Calculations on Sr2ZrMnO6 (space group Fm-3m) with DFT-r2SCAN (remark: not the ground state) yield a total magnetic moment per atom of 0.30 μB per atom. Calculations on HfCo2Ag (space group P4/mmm, tetragonal) with MS-B86bl yield a total magnetic moment per atom of 0.22 μB per atom. With PBEsol+SOC, we obtain for GdLiO2 (space group R-3m) a total magnetic moment per atom of 1.74 μB per atom. With DFT (LDA), we obtain for Pb2VO4 (space group I4/mmm, tetragonal) a total magnetic moment per atom of 0.12 μB per atom.